Calculated properties

Within transition-state theory on r2SCAN-D4//PBE0-D3(BJ), the gas-phase reaction GaH2(NiPr2) → GaH2(NHiPr) + propene (remark: not checked against measurements) is found to have a log10 of the high-pressure rate constant in s⁻¹ (200 °C) of -17.1, a log10 of the high-pressure rate constant in s⁻¹ (300 °C) of -11.7 and a log10 of the high-pressure rate constant in s⁻¹ (400 °C) of -7.9. the gas-phase reaction CoHBr → Co + HBr was studied in transition-state theory on ωB97M-V//PBE0-D3(BJ) (remark: not checked against measurements), where its log10 of the high-pressure rate constant in s⁻¹ (200 °C) equals -12.5, its log10 of the high-pressure rate constant in s⁻¹ (300 °C) equals -8.0 and its log10 of the high-pressure rate constant in s⁻¹ (400 °C) equals -4.9. the gas-phase reaction SbH2(iPr) → SbH + C3H8 was studied in transition-state theory on r2SCAN-D4//PBE0-D3(BJ) (remark: not checked against measurements; the products need a change of spin), where its log10 of the high-pressure rate constant in s⁻¹ (200 °C) equals -4.8, its log10 of the high-pressure rate constant in s⁻¹ (300 °C) equals -1.6 and its log10 of the high-pressure rate constant in s⁻¹ (400 °C) equals 0.6. Within transition-state theory on ωB97M(2)//PBE0-D3(BJ), the gas-phase reaction Se(OEt)2 → Se(OH)(OEt) + C2H4 (remark: not checked against measurements) is found to have a log10 of the high-pressure rate constant in s⁻¹ (200 °C) of -13.9, a log10 of the high-pressure rate constant in s⁻¹ (300 °C) of -9.0 and a log10 of the high-pressure rate constant in s⁻¹ (400 °C) of -5.5. the gas-phase reaction SnCl3(StBu) → SnCl3(SH) + Me2C=CH2 was studied in transition-state theory on r2SCAN-D4//PBE0-D3(BJ) (remark: not checked against measurements), where its log10 of the high-pressure rate constant in s⁻¹ (200 °C) equals -2.9, its log10 of the high-pressure rate constant in s⁻¹ (300 °C) equals 0.1 and its log10 of the high-pressure rate constant in s⁻¹ (400 °C) equals 2.2. Within transition-state theory on ωB97M(2)//PBE0-D3(BJ), the gas-phase reaction Sn(OEt)2 → SnH(OEt) + MeCHO (remark: not checked against measurements; the saddle lies below the separated products) is found to have a log10 of the high-pressure rate constant in s⁻¹ (200 °C) of -1.4, a log10 of the high-pressure rate constant in s⁻¹ (300 °C) of 1.2 and a log10 of the high-pressure rate constant in s⁻¹ (400 °C) of 3.0. Within transition-state theory on CCSD(T)//PBE0-D3(BJ), the gas-phase reaction MoEt6 → MoHEt5 + C2H4 (remark: not checked against measurements) is found to have a log10 of the high-pressure rate constant in s⁻¹ (200 °C) of 4.0, a log10 of the high-pressure rate constant in s⁻¹ (300 °C) of 5.7 and a log10 of the high-pressure rate constant in s⁻¹ (400 °C) of 7.0. the gas-phase reaction AlH2F → AlH + HF was studied in transition-state theory on ωB97M-V//PBE0-D3(BJ) (remark: not checked against measurements), where its log10 of the high-pressure rate constant in s⁻¹ (200 °C) equals -22.6, its log10 of the high-pressure rate constant in s⁻¹ (300 °C) equals -16.2 and its log10 of the high-pressure rate constant in s⁻¹ (400 °C) equals -11.7. the gas-phase reaction Zr(iBu)4 → ZrH(iBu)3 + Me2C=CH2 was studied in transition-state theory on r2SCAN-D4//PBE0-D3(BJ) (remark: not checked against measurements; the saddle lies below the separated products), where its log10 of the high-pressure rate constant in s⁻¹ (200 °C) equals 2.5, its log10 of the high-pressure rate constant in s⁻¹ (300 °C) equals 4.4 and its log10 of the high-pressure rate constant in s⁻¹ (400 °C) equals 5.7. the gas-phase reaction SiH2Me2 → SiMe2 + H2 was studied in transition-state theory on ωB97M(2)//PBE0-D3(BJ) (remark: not checked against measurements), where its log10 of the high-pressure rate constant in s⁻¹ (200 °C) equals -17.8, its log10 of the high-pressure rate constant in s⁻¹ (300 °C) equals -12.3 and its log10 of the high-pressure rate constant in s⁻¹ (400 °C) equals -8.5. Within transition-state theory on PBE0-D3(BJ), the gas-phase reaction SnH3(SMe) → SnH2 + MeSH (remark: not checked against measurements) is found to have a log10 of the high-pressure rate constant in s⁻¹ (200 °C) of -4.9, a log10 of the high-pressure rate constant in s⁻¹ (300 °C) of -1.7 and a log10 of the high-pressure rate constant in s⁻¹ (400 °C) of 0.6. the gas-phase reaction BH2(OH) → BH + H2O was studied in transition-state theory on CCSD(T)//PBE0-D3(BJ) (remark: not checked against measurements), where its log10 of the high-pressure rate constant in s⁻¹ (200 °C) equals -38.3, its log10 of the high-pressure rate constant in s⁻¹ (300 °C) equals -29.2 and its log10 of the high-pressure rate constant in s⁻¹ (400 °C) equals -22.7.